Y₆BiSe₅(010) slab (space group C2/m), 18.4 Å thick film / HSE06 / vacuum work function 2.72 eV
B1 neptunium monosulfide, neutral Np vacancy, 32-atom simulation cell / PBEsol+D3(BJ)-ATM (remark: doubtful) / total spin magnetic moment of the cell 58.97 μ_B
TiSi₄C₅ (space group Cm), neutral C vacancy (site 4 of 5), 30-atom cell, chemical potentials of the pure elements / r2SCAN / ΔEf 3.14 eV
Ta₃Co₂Cu (space group P4/mmm) / HSE06 / atomic volume 14.2 Å³ per atom
WRu₂Al(110) slab (space group P4/mmm), 8.4 Å thick film / PBEsol / average DOS within approximately ±0.2 eV of the Fermi level 0.790 states/eV per atom
Nb₆SnS₈ (space group P3̄), P-for-S substitution (6-fold site), sublattice concentration 1/16 / PBEsol / energy of substitution 0.55 eV
MgLa₂Al(110) slab (space group Fm3̄m), 8.1 Å thick film / HSE12s (remark: doubtful: it includes the strain energy of another functional's geometry) / specific surface energy 0.90 J m⁻²
LaScSe₂(112̄0) slab (space group R3̄m), 4.0 Å thick film / r2SCAN (remark: doubtful) / average DOS within approximately ±0.2 eV of the Fermi level 0.898 states/eV per atom
Sn2Ge6Se6TeS (space group Imm2) / LAK (remark: doubtful: it includes the strain energy of another functional's geometry) / mixing energy relative to SnGe₃Se₃Te and SnGe₃Se₃S in the Amm2 structure 1.213 meV/atom
Lu2Te3 (space group Fddd) / MACE-MPA-0 (machine-learned potential) / atomic volume 33.8 Å³ per atom
TaWSSe₃ (space group P3m1), neutral W vacancy (next to 6 Se), 36-atom simulation cell / rVV10 / average DOS within approximately ±0.4 eV of the Fermi level 0.604 states/eV per atom
Zr₃RuRh₂ (space group P4/mmm) / optB86b-vdW / average DOS within approximately ±0.4 eV of the Fermi level 0.820 states/eV per atom
BaSrUNiO₆ (space group F4̄3m) / PBEsol / density 7.494 g/cm³ / average nearest-neighbor distance 2.200 Å / a-axis lattice constant 8.181 Å / mean interatomic distance between barium and its 12 nearest neighbouring atoms 2.892 Å / mean interatomic distance between strontium and its 12 nearest neighbouring atoms 2.892 Å
Y₂ZrZn₃(101̄0) slab (space group P3̄m1), 8.4 Å thick film / r2SCAN / specific surface energy 1.34 J m⁻²
Ta₃Mo₄(001) slab (space group I4/mmm), 11.2 Å thick film / TASK / average DOS within approximately ±0.2 eV of the Fermi level 1.469 states/eV per atom
Sn₂Pt₂SSe₇ (space group Cm), two-dimensional crystal, 1-layer slab / LDA (remark: doubtful) / electron affinity 4.89 eV
MgCd₄S₃Te₂ (space group I4̄m2) / r2SCAN / atomic volume 28.7 Å³ per atom
BaGeOsO₆ (space group P312) / PBE0 / calculated occupied-unoccupied gap 2.199 eV
Ti₂VGe₆(001) slab (space group C222), 13.4 Å thick film / PBEsol / specific surface energy 1.71 J m⁻²
CsKZn₂As₂(112̄0) slab (space group P3̄m1), 4.2 Å thick film / HSE06 / electron affinity 1.43 eV
Ba₂SiSe₄ (space group P2₁/m), Ge-for-Si substitution, sublattice concentration 1/4 / PET-MAD-S 1.6 (machine-learned potential) / energy of substitution 0.81 eV
Ta₈Ir₈Al₁₅Pb (space group I4mm) / HSE06 / average DOS within approximately ±0.4 eV of the Fermi level 0.220 states/eV per atom
LaYSbTe (space group R3m), Pb-for-Sb substitution, sublattice concentration 1/7 / MACE-MPA-0 (machine-learned potential) / energy of substitution 1.24 eV
Hf2TaMoNb2 (space group Imma) / r2SCAN / average DOS within approximately ±0.4 eV of the Fermi level 1.226 states/eV per atom / mixing energy relative to HfTaNb and HfMoNb in the P4/nmm structure 17.94 meV/atom
MgPbSnS₃(112̄0) slab (space group P3m1), 9.9 Å thick film / LDA / ionization energy 4.59 eV
Sc₅AsTe₅ (space group C2/m) / r2SCAN / average DOS within approximately ±0.4 eV of the Fermi level 0.407 states/eV per atom
Na2BeGeAs2 (space group P3m1) / AM05 / calculated largest energy gap near the Fermi level 0.995 eV / calculated occupied-unoccupied gap 0.995 eV
Zn2SnSiAs4 (space group P1) / MS1 (remark: doubtful: it includes the strain energy of another functional's geometry) / formation energy -0.14 eV/atom
La₄Sn₂O (space group P2₁/m), neutral O vacancy, 28-atom cell, chemical potentials of the pure elements / SevenNet-0 (machine-learned potential) / ΔEf 6.09 eV
LaRuPd₂Al₄ (space group R3̄m), neutral Al interstitial, 32-atom simulation cell / r2SCAN+SOC / average DOS within approximately ±0.4 eV of the Fermi level 0.398 states/eV per atom
MgHf₂Zr(110) slab (space group P4mm), 8.8 Å thick film / r2SCAN / vacuum work function 3.75 eV
MnCuGa, (11-20) film, about 8 Å thick / PBEsol / vacuum work function 4.65 eV